First-principles data

Calculations on the (11-21) surface of ZrNiGa [P-62m] (top layer NiGa, then Zr and, on the other side, top layer 2 Ni, then 2 Zr) with r2SCAN yield a mean surface excess energy per unit area of 1.88 J/m² and a mean direction-averaged surface stress (tensile positive) of 1.9 N/m.
Calculations on a configurationally random alloy of Ca0.754Sr0.246O [Fm-3m] with r2SCAN yield an E_form of -3.1 eV/atom.
Calculations on the (010) surface of V2Te9 [C2/c] (top layer 3 Te, then 2 Te) with r2SCAN+rVV10 yield a Te surface-atom displacement along the outward normal, referenced to the slab center of 0.01 angstrom.
Calculations on the (0001) surface of ordered Hf0.5Ti0.5As [P63mc] (top layer a half layer of As, then Hf) with r2SCAN yield an E_vac − EF of 5.2 eV.
With DD-RSH-CAM, we obtain for Li on Zn's site in smithsonite (ZnCO3) [R-3c] (remark: further charges may be stable) a trap level Et − Ev (0/-) of 1.78 eV and a trap depth Ec − Et (0/-) of 6.42 eV.
With r2SCAN, we obtain for H hopping between interstitial positions in 3C-SiC (1+ charge state) (remark: this method missed its lab check) an Em (3D) of 0.55 eV.
Calculations on the (100) surface of MoCoP [Pnma] (top layer Mo, then Co) with r2SCAN yield an E_vac − EF of 3.8 eV.
With r2SCAN+rVV10 with HSE06 band edges, we obtain for the Va_As defect in Cd2Sn2AsP3 [C2] (remark: further charges may be stable) an emission FWHM at 300 K for hole capture in charge state -1 of 0.20 eV.
Calculations on the (10-1) surface of monoclinic Sr2MnMoO6 (top layer O, then O and O, from the bulk band edges) with r2SCAN+U yield a valence band maximum below the vacuum level of 5.1 eV.
With HSE06, we obtain for the (011) surface of TlNO3-III [Pnma] (top layer O, then N and O, from the bulk band edges) a valence band maximum below the vacuum level of 7.5 eV.
Calculations on the (001) surface of ordered Mg0.8Cd0.2S [I-4m2] (top layer a half layer of Cd, then S) with r2SCAN yield an isotropic part of the surface stress tensor (positive for tension) of -0.3 N/m.
With r2SCAN, we obtain for the (001) surface of Pr3NS3 [Pnma] (top layer S, then S, Pr, Pr, Pr, NS, NS, Pr, Pr, Pr, S, S, S, S and 2 Pr) a surface energy per unit area of 0.5 J/m².
With r2SCAN+rVV10, we obtain for the (20-1) surface of Sn2Te5 [C2/m] (top layer Te, then Te and Sn) a Te surface-atom displacement along the outward normal, referenced to the slab center of -0.44 angstrom.
With HSE06, we obtain for the S_O-Si_Hf associate in baddeleyite-type HfO2 (remark: the host may rearrange around S_O–Si_Hf(+8); S_O–Si_Hf(+8) may not be converged; S_O(+8) may not be converged; a level of S_O–Si_Hf may be missing) a pair binding energy for Fermi level at the host's own trapped hole's level (isolated defects minus complex) of 2.82 eV.
With r2SCAN with HSE06 band edges, we obtain for the Li_Mg defect in calcium titanate-type MgAl2O4 (remark: further charges may be stable) an unpaired electron count at charge 0 of 1 and an unpaired electron count at charge -1 of 0.00.
With HSE06, we obtain for the (110) surface of Pb2Ti4O9F2 [C2/m] (top layer Pb, then O, from the bulk band edges) a valence band maximum below the vacuum level of 7.1 eV.
With RPA+ on r2SCAN's orbitals, we obtain for Mn hopping between interstitial positions in zinc-blende BN (2+ charge state, unpaired electrons: 1) (remark: If the spin changes on the way, to 3 unpaired electrons, the barrier in r2SCAN could be as low as 2.72 eV; If the spin changes on the way, to 3 unpaired electrons, the barrier in HSE06 could be as low as 2.59 eV; this method missed its lab check) an Em (3D) of 2.80 eV.
Calculations on the Br_S defect in RbPt2S3 [R-3m] with r2SCAN with HSE06 band edges yield an unpaired electron count at charge +1 of 0.00, an unpaired electron count at charge 0 of 1 and an unpaired electron count at charge -1 of 0.00.
Calculations on Fe on Li's site in Li5AlO4 [Pbca] (site 8c at 0.17 0.62 0.61) with r2SCAN with HSE06 band edges yield an emission FWHM at 300 K for hole capture in charge state 0 of 0.78 eV.
With r2SCAN+rVV10 with HSE06 band edges, we obtain for the N_Se defect in Ba2AsSe3Br [Pnma] (on the 8d position, fractional coordinates 0.21, 0.0, 0.42) a 0–0 transition energy for electron capture starting from charge state 0 of 1.65 eV, a relaxation energy for electron capture in charge state 0 of 0.47 eV, a mean phonon energy Eph for capture of an electron by the 0 charge state of 21 meV, a Huang–Rhys factor (lower bound) for electron capture in the 0 charge state of 22.7, a classical barrier for electron capture by multiphonon emission at a center of charge 0 of 0.73 eV and a PL peak position for radiative electron capture by the 0 charge state of 1.18 eV.
Calculations on Pd and Ta on each other's sites in D022 TaPd3 [I4/mmm] (charge: 0) with r2SCAN yield an E_f (close antisite pair) of 2.04 eV.
With r2SCAN, we obtain for the (11-2) surface of CaScO(AsO4) [C2/c] (top layer O, then O and O) a surface energy per unit area of 1.1 J/m².
With r2SCAN with HSE06 band edges, we obtain for the H_i defect in La3BeAlS7 [P63] (Δμ at the growth limit of lowest defect ΔHf) a formation energy in the +1 charge state with the Fermi level at the valence band maximum of -0.16 eV, a formation energy in the 0 charge state with the Fermi level at the valence band maximum of 2.31 eV and a formation energy in the -1 charge state with the Fermi level at the valence band maximum of 3.39 eV.
Calculations on the C_As defect in IrSbAs [P21/c] with r2SCAN with HSE06 band edges (remark: further charges may be stable) yield a photoluminescence linewidth at 300 K for recombination of a conduction-band electron with the defect in charge state 0 of 0.38 eV.
Calculations on the (010) surface of K2PbO2 [P-1] (top layer Pb, then K) with r2SCAN yield a Pb surface-atom displacement along the outward normal, referenced to the slab center of -0.30 angstrom.
With r2SCAN with HSE06 band edges, we obtain for the Mg_Al defect in Sr6ScAl(BO3)6 [R-3] (Δμ at the growth limit of lowest defect ΔHf) (remark: further charges may be stable) a defect formation energy E^f for a mid-gap Fermi level of -0.95 eV.
With HSE06, we obtain for the C_Si-S_O associate in α-quartz SiO2 [P3221] (remark: C_Si–S_O can rearrange into a lower defect) a trap level Et − Ev (+/0) of 2.00 eV, a trap depth Ec − Et (+/0) of 5.78 eV, a trap level Et − Ev (0/-) of 7.24 eV and a trap depth Ec − Et (0/-) of 0.55 eV.
With r2SCAN with HSE06 band edges, we obtain for the Co_i defect in B-Ta2O5 (remark: further charges may be stable) a ZPL position for hole capture by a center of charge +1 of 3.19 eV, a relaxation energy for hole capture in charge state +1 of 0.92 eV, a mean phonon energy of the q → q + 1 hole-capture transition with q = +1 of 54 meV, a lower limit of the Huang-Rhys parameter for hole capture at q = +1 of 17.0, a classical energy barrier for hole capture by multiphonon emission at charge +1 of 1.40 eV and a peak emission energy Eem for hole capture at charge +1 (if radiative) of 2.27 eV.
Calculations on the (010) surface of KCaBr3 [Pnma] (ending in KBr over Br, from the bulk band edges) with r2SCAN+rVV10 yield a conduction band minimum below the vacuum level of 1.1 eV.
Calculations on the (110) surface of Zn2SnSiP4 [I-4] (ending in P over ZnSi, from the bulk band edges) with HSE06 yield a valence band maximum below the vacuum level of 5.9 eV.
Calculations on the (101) surface of YCoGa5 [P4/mmm] (ending in half a plane of Y over Ga) with r2SCAN yield a surface energy per unit area of 1.4 J/m².
Calculations on the (20-1) surface of MnTe2S6 [C2/m] (top layer 2 S, then S, from the bulk band edges) with HSE06 yield a valence band maximum below the vacuum level of 5.8 eV.